First-principles data

Formula & Space group & System & Functional & Remark & Defect formation enthalpy ΔHf [eV] \\
\hline
YSc6InN8 & C2/m & neutral antisite In on the Sc sublattice (site 1 of 3), relative to the pure elements, supercell of 32 atoms & DFT (r2SCAN) & - & 4.54 \\
ScAgGa & P31m & neutral Ga monovacancy, relative to the pure elements, supercell of 27 atoms & PET-MAD-S 1.6 (machine-learned potential) & - & 1.99 \\
Sc4PdZnAl2 & R-3m & neutral antisite Zn on the Sc sublattice (next to 4 Al, 3 Pd and 1 Zn), relative to the pure elements, supercell of 32 atoms & PET-MAD-S 1.6 (machine-learned potential) & - & 0.94 \\
Sb3Te2 & R-3m & neutral Te monovacancy, 65-atom simulation cell, Te-rich chemical potentials & SOGGA & doubtful: it includes the strain energy of another functional's geometry & 0.69 \\
Pd7SnSb2 & I4/mmm & neutral Pd monovacancy (10-fold site), relative to the pure elements, supercell of 30 atoms & DFT (r2SCAN) & - & 1.18 \\
Y2IrNi3Ga4 & P-4m2 & neutral Ga monovacancy (site 1 of 3), relative to the pure elements, supercell of 30 atoms & DFT (r2SCAN) & doubtful: it includes the strain energy of another functional's geometry & 1.64 \\
TaMo3S4Te4 & Pm & neutral antisite Mo on the Te sublattice (site 2 of 4), relative to the pure elements, supercell of 24 atoms & rVV10 & - & 3.34 \\
In4Ga2As3Sb3 & Pm & neutral Ga-on-Sb antisite (next to 4 In), 24-atom cell, from the pure elements & hybrid DFT (HSE06) & doubtful: it includes the strain energy of another functional's geometry & 1.30 \\
AgIn3As2Se2 & P-4m2 & neutral As monovacancy, relative to the pure elements, supercell of 32 atoms & hybrid DFT (HSE06) & - & 3.00 \\
TaC & P63/mmc & neutral C monovacancy, 36-atom simulation cell, Ta-rich chemical potentials & DFT (r2SCAN) & - & 1.56 \\
SrLaCu2As2 & P-3m1 & neutral Xe interstitial, relative to the pure elements, supercell of 24 atoms & DFT-PBEsol & - & 6.38 \\
IrNi3CuAl5 & P4mm & neutral Ni monovacancy (next to 8 Al), relative to the pure elements, supercell of 40 atoms & MACE-MPA-0 (machine-learned potential) & - & 1.24 \\
Li2CaThTe4 & P2/m & neutral Li monovacancy (site 1 of 2), relative to the pure elements, supercell of 32 atoms & DFT-PBEsol & - & 2.48 \\
Pt2Pd & I4/mmm & neutral Pd monovacancy, 27-atom simulation cell, Pd-rich chemical potentials & hybrid DFT (HSE06) & doubtful: it includes the strain energy of another functional's geometry & 1.14 \\
CoPtNi3 & I4mm & neutral Co-on-Ni antisite (next to 4 Co and 8 Ni), 25-atom cell, from the pure elements & DFT (r2SCAN) & - & -0.20 \\
NaSrLaBr6 & P3 & neutral Br vacancy (next to 8 Br, 2 La, 1 Na and 1 Sr), 27-atom cell, from the pure elements & DFT-PBEsol & - & 3.61 \\
L12 ZrAl3 & - & neutral antisite Zr on the Al sublattice, 32-atom simulation cell, Al-rich chemical potentials & hybrid DFT (HSE06) & doubtful: it includes the strain energy of another functional's geometry & 2.50 \\
NaAgGa2S4 & I-4 & neutral Ga vacancy (site 2 of 2), 32-atom cell, from the pure elements & DFT-PBEsol & doubtful & 4.87 \\
Pd3Au2Al & C2/m & neutral Al vacancy, 36-atom cell, from the pure elements & BLYP & doubtful: it includes the strain energy of another functional's geometry & 2.31 \\
Ga5AlP2As4 & P3m1 & neutral native P interstitial, relative to the pure elements, supercell of 36 atoms & PET-OMat-S (machine-learned potential) & - & 2.64 \\
Ga2Al6As5Sb3 & Cm & neutral antisite As on the Ga sublattice (next to 2 As and 2 Sb), relative to the pure elements, supercell of 32 atoms & DFT (r2SCAN) & - & 1.93 \\
Ru3PtPd2Si3 & Pm & neutral Ru monovacancy (next to 3 Pd, 2 Pt, 3 Ru and 5 Si), relative to the pure elements, supercell of 36 atoms & r²SCAN+rVV10 & - & 0.64 \\
Ba8RhAu4 & R-3m & neutral antisite Rh on the Au sublattice (site 1 of 2), relative to the pure elements, supercell of 26 atoms & r²SCAN+D3(BJ)-ATM & - & 1.80 \\
Lu2O2Se & P63/mmc & neutral native O interstitial, relative to the pure elements, supercell of 30 atoms & SevenNet-0 (machine-learned potential) & - & -0.85 \\
Ba7BiSb2O2 & I4/mmm & neutral H interstitial, relative to the pure elements, supercell of 24 atoms & GAM & doubtful: it includes the strain energy of another functional's geometry & -0.23 \\
InGa3P3As & R3m & neutral antisite P on the Ga sublattice (site 2 of 3), relative to the pure elements, supercell of 32 atoms & r²SCAN+rVV10 & doubtful & 2.77 \\
Ag5In3 & P3m1 & neutral Ag monovacancy (site 2 of 5), 32-atom simulation cell, Ag-rich chemical potentials & WC & doubtful: it includes the strain energy of another functional's geometry & 0.90 \\
SrPt3 & R-3m & neutral Pt monovacancy (site 3 of 3), 36-atom simulation cell, Pt-rich chemical potentials & r²SCAN-L & doubtful: it includes the strain energy of another functional's geometry & 1.67 \\
V3P & Pm-3n & neutral vanadium monovacancy, 32-atom simulation cell, V-rich chemical potentials & DFT (LDA) & doubtful: it includes the strain energy of another functional's geometry & 2.77 \\
PtAgCuAl3 & Pmm2 & neutral antisite Pt on the Ag sublattice, relative to the pure elements, supercell of 24 atoms & r²SCAN-L & doubtful: it includes the strain energy of another functional's geometry & -1.00 \\
AuNiBi2 & P-3m1 & neutral antisite Au on the Ni sublattice, relative to the pure elements, supercell of 36 atoms & DFT-PBEsol & doubtful & 0.09 \\
CdZn2S3 & Imm2 & neutral S vacancy (next to 1 Cd and 3 Zn), 30-atom cell, from the pure elements & DFT-PBEsol & - & 3.35 \\